DFT (r2SCAN) gives a Zn atom (bonded to 4 O; 2.75 Å from the defect) at interstitial H (charge -1; as H on metal; nearest metals Ga at 1.6 Å, In at 2.6 Å, Zn at 2.7 Å, In at 3.4 Å and Ga at 3.6 Å) in InGaZnO₄ in a low-density amorphous state at 4.75 g/cm³ (remark: not checked against measurements; a learned potential made the glass; usually not the lowest form at this charge; without the cell's charged background, about 0.2 eV higher per unit of positive charge; with the core hole its sign may differ) an initial-state Zn 1s core-level binding energy shift relative to the Zn average in the defect-free film of -0.43 eV and a ΔEB(Zn 1s, initial state) with respect to the same site in the defect-free cell of 0.00 eV.